free pair of neutral palladium and silver atoms, lowest electronic state found, relative to the separated-atom limit
functional: scalar-relativistic Hartree-Fock
remark: not checked against measurements
interaction energy at a separation of 1.4 Å: 43.56 eV
interaction energy at a separation of 1.5 Å: 28.92 eV
interaction energy at a separation of 1.6 Å: 18.86 eV
interaction energy at a separation of 1.8 Å: 7.854 eV
interaction energy at a separation of 2 Å: 2.996 eV
interaction energy at a separation of 2.2 Å: 0.849 eV

free pair of neutral arsenic and lead atoms, lowest electronic state found, relative to the separated-atom limit
functional: scalar-relativistic Hartree-Fock
remark: not checked against measurements
interaction energy at a separation of 0.35 Å: 9325.4 eV
interaction energy at a separation of 0.4 Å: 6445.3 eV
interaction energy at a separation of 0.45 Å: 4559.5 eV
interaction energy at a separation of 0.5 Å: 3251.2 eV
interaction energy at a separation of 0.6 Å: 1735.0 eV
interaction energy at a separation of 0.7 Å: 1004.3 eV

isolated neutral Rb–Rb diatomic system, lowest electronic state found, relative to the separated-atom limit
functional: scalar-relativistic MP2
remark: not checked against measurements
interaction energy at a separation of 0.3 Å: 8714.8 eV
interaction energy at a separation of 0.35 Å: 5883.1 eV
interaction energy at a separation of 0.4 Å: 4077.2 eV
interaction energy at a separation of 0.45 Å: 2949.9 eV
interaction energy at a separation of 0.5 Å: 2203.5 eV
interaction energy at a separation of 0.6 Å: 1184.8 eV

free pair of neutral fluorine and chromium atoms, lowest electronic state found, relative to the separated-atom limit
functional: scalar-relativistic LDA
remark: not checked against measurements
interaction energy at a separation of 0.4 Å: 910.1 eV
interaction energy at a separation of 0.45 Å: 647.5 eV
interaction energy at a separation of 0.5 Å: 458.3 eV
interaction energy at a separation of 0.6 Å: 237.3 eV
interaction energy at a separation of 0.7 Å: 130.1 eV
interaction energy at a separation of 0.8 Å: 75.48 eV

free pair of neutral chromium and tellurium atoms, lowest electronic state found, relative to the separated-atom limit
functional: scalar-relativistic PBE0
remark: not checked against measurements
interaction energy at a separation of 0.7 Å: 631.9 eV
interaction energy at a separation of 0.8 Å: 394.8 eV
interaction energy at a separation of 0.9 Å: 257.8 eV
interaction energy at a separation of 1 Å: 170.2 eV
interaction energy at a separation of 1.1 Å: 112.0 eV
interaction energy at a separation of 1.2 Å: 73.48 eV

free pair of neutral gallium and xenon atoms, lowest electronic state found, relative to the separated-atom limit
functional: scalar-relativistic CCSD(T)
remark: not checked against measurements
interaction energy at a separation of 1.3 Å: 57.77 eV
interaction energy at a separation of 1.4 Å: 40.35 eV
interaction energy at a separation of 1.5 Å: 28.41 eV
interaction energy at a separation of 1.6 Å: 20.11 eV
interaction energy at a separation of 1.8 Å: 10.24 eV
interaction energy at a separation of 2 Å: 5.313 eV

free pair of neutral arsenic and indium atoms, lowest electronic state found, relative to the separated-atom limit
functional: scalar-relativistic ωB97M-V
remark: not checked against measurements
interaction energy at a separation of 2.2 Å: -0.878 eV
interaction energy at a separation of 2.4 Å: -1.439 eV

free pair of neutral arsenic and technetium atoms, lowest electronic state found, relative to the separated-atom limit
functional: scalar-relativistic PBE0
remark: not checked against measurements
interaction energy at a separation of 2.2 Å: -2.668 eV

free pair of neutral vanadium and lead atoms, lowest electronic state found, relative to the separated-atom limit
functional: scalar-relativistic PBE0
remark: not checked against measurements; lacks spin-orbit coupling, which matters here
interaction energy at a separation of 1.6 Å: 16.50 eV
interaction energy at a separation of 1.8 Å: 6.645 eV
interaction energy at a separation of 2 Å: 1.998 eV
interaction energy at a separation of 2.2 Å: 0.009 eV
interaction energy at a separation of 2.4 Å: -1.085 eV

an isolated pair of neutral Ru and Pb atoms, lowest electronic state found, relative to the separate atoms
functional: scalar-relativistic PBE0
remark: not checked against measurements; lacks spin-orbit coupling, which matters here
interaction energy at a separation of 1.8 Å: 7.919 eV
interaction energy at a separation of 2 Å: 1.382 eV
interaction energy at a separation of 2.2 Å: -1.233 eV
interaction energy at a separation of 2.4 Å: -2.086 eV

free pair of neutral sodium and platinum atoms, lowest electronic state found, relative to the separated-atom limit
functional: scalar-relativistic r2SCAN
remark: not checked against measurements
interaction energy at a separation of 0.6 Å: 702.2 eV
interaction energy at a separation of 0.7 Å: 411.4 eV
interaction energy at a separation of 0.8 Å: 252.1 eV

free pair of neutral iodine and rhenium atoms, lowest electronic state found, relative to the separated-atom limit
functional: scalar-relativistic CCSD(T)
remark: not checked against measurements
interaction energy at a separation of 1.1 Å: 209.8 eV